Simulation summary

ZrO2 (polar orthorhombic Pca2₁) doped with Ca on 3.12% of the cation sublattice and charge-balanced by vacancies on 1.56% of O sites, clamped to the polar phase's (111) plane at +1% biaxial strain, in its own lowest orientation, one quasi-random Zr31CaO63 cell by r2SCAN+rVV10 -> average QTAIM atomic charge of Ca 1.58 e, average QTAIM atomic charge of Zr 2.69 e, average QTAIM atomic charge of O -1.35 e